Simulation summary

Q: What does ωB97X-D3(BJ) give for gaseous TaCl4(acac) (name: (acetylacetonato)tetrachlorotantalum)?
A: The energy of zero-point vibrations is 3.242 eV.

Q: What does ωB97X-D3(BJ) give for gaseous ReCl2 (name: rhenium dichloride)?
A: The energy of zero-point vibrations is 0.055 eV.

Q: What does ωB97X-D3(BJ) give for gaseous GeCl3(OAc)⁺ (doublet, cation of: (acetato)trichlorogermane)?
A: The energy of zero-point vibrations is 1.513 eV.

Task: estimate the ωB97X-D3(BJ) result for gaseous Ti(OtBu)⁺ (triplet, rearranged, cation of: (tert-butoxo)titanium).
Answer: energy of zero-point vibrations 3.436 eV